DFT results

DFT-LDA gives CoCu2S3 [Pmmn, no. 59] a theoretical band gap of 0.0 eV.
GW (G0W0@HSE06) predicts that Ba2PH [P4/nmm] (on the lattice of Ba2AsH) has a theoretical band gap of 1.7 eV.
PBEsol+DMFT predicts that NiPt12Re3 [P4/mmm, no. 123] has a theoretical band gap of 0.0 eV.
DFT (PBEsol) predicts that CoNbPtRu [Pmmm, no. 47] (biaxially strained by +3% in the (001) plane, cell otherwise fixed) has a theoretical band gap of 0.0 eV.
DFT (PBEsol) gives NbSi4Ti2V [Pmmm, no. 47] (biaxially strained by -4.5% in the (010) plane, cell otherwise fixed) a theoretical band gap of 0.0 eV.
HSE06 hybrid DFT predicts that AlH6Lu [R-3m, no. 166] has a theoretical band gap of 3.0 eV.
r2SCAN meta-GGA predicts that BaMnO8Sb2 [C2/m, no. 12] (uud spin arrangement) has a theoretical band gap of 1.8 eV.
rSCAN gives ordered Au2Zn0.5Cd0.5O4 [F-43m, no. 216] (remark: doubtful: the cells may be in different spin or electronic states, so their differences needn't come from the stated change) a theoretical band gap of 0.0 eV.
HSE06 hybrid DFT predicts that GeSi2 [P-3m1, no. 164] has a theoretical band gap of 0.7 eV.
DFT (PBEsol) gives Ca3Pd8Pt [R-3m, no. 166] a theoretical band gap of 0.0 eV.
r2SCAN meta-GGA predicts that monoclinic FeNbO4 [P2/c, no. 13] (biaxially strained by +2% in the (001) plane, cell otherwise fixed) has a theoretical band gap of 1.4 eV. When unstrained FeNbO4 (monoclinic, P2/c) is measured, the optical gap is 2.04 eV (powder, diffuse reflectance).
DD-r2SCANH predicts that C4H4N2O3 [P-1, no. 2] (at 6 GPa) has a theoretical band gap of 4.6 eV.